DFT results

With DFT-PBEsol, we obtain for orthorhombic GeSi2O6 in C222, No. 21 a mean electron mass of 0.54 electron masses.

Calculations on trigonal ytterbium oxysulfide in P-3m1, No. 164 with DFT-PBEsol (remark: doubtful) yield a mean electron mass of 0.64 electron masses.

With HSE06+D3, we obtain for Na2H16SO12 in P-1 (+1.5% biaxial strain in the (001) plane) a mean electron mass of 0.52 electron masses.

With DFT-r2SCAN, we obtain for orthorhombic strontium metaborate in Cccm, No. 66 a mean electron mass of 0.88 electron masses.

Calculations on tetragonal LuScCu2O2Se2 in P4mm, No. 99 (-3% uniaxial strain along [110]) with DFT-r2SCAN yield a mean electron mass of 1.19 electron masses.

Calculations on t-hafnium(IV) oxide with TASK yield a mean electron mass of 0.86 electron masses.

With DFT-PBEsol, we obtain for orthorhombic Cs2PbTe2 in Ibam, No. 72 (+1.2% biaxial strain in the (001) plane) (remark: doubtful) a mean electron mass of 1.36 electron masses.

Calculations on BiOF in R-3m (+4.5% shear strain between [1-100] and [0001]) with HSE06+D3 yield a mean electron mass of 0.53 electron masses.

With DFT-r2SCAN, we obtain for monoclinic disilver carbonate (-1.5% uniaxial strain along [100]) a mean electron mass of 0.72 electron masses.

Calculations on trigonal In2Al4As3P3 in P3m1, No. 156 (+0.75% biaxial strain in the (0001) plane) with optPBE-vdW (remark: doubtful) yield a mean electron mass of 0.36 electron masses.

Calculations on monoclinic Ba2SbTaO6 in C2/m, No. 12 with DFT-r2SCAN (remark: doubtful) yield a mean electron mass of 0.49 electron masses.

Calculations on Ga2S2Te in I41md (-2% biaxial strain in the (110) plane) with DFT-r2SCAN (remark: doubtful) yield a mean electron mass of 0.41 electron masses.